{"compound": "rhombohedral indium gallium zinc oxide", "space_group": "R3m, No. 160", "system": "vanadium substitutional on In, ordered structure, charge state +1, 1 unpaired electron", "method": "r2SCAN", "distance from V to O (the nearest O) [Å]": 1.88, "stretching force constant between V and O (the nearest O) [eV/Å²]": 5.5, "distance from V to O (the 2nd to 3rd nearest O) [Å]": 1.98, "stretching force constant between V and O (the 2nd to 3rd nearest O) [eV/Å²]": 2.9, "distance from V to O (the 4th nearest O) [Å]": 2.02, "stretching force constant between V and O (the 4th nearest O) [eV/Å²]": 1.1}
{"compound": "α-alumina", "system": "vanadium substitutional on Al, net charge +2 e", "method": "PBEsol", "distance from V to O (the 3 nearest O) [Å]": 1.78, "stretching force constant between V and O (the 3 nearest O) [eV/Å²]": 14.9, "distance from V to O (the 4th to 6th nearest O) [Å]": 1.99, "stretching force constant between V and O (the 4th to 6th nearest O) [eV/Å²]": 2.8}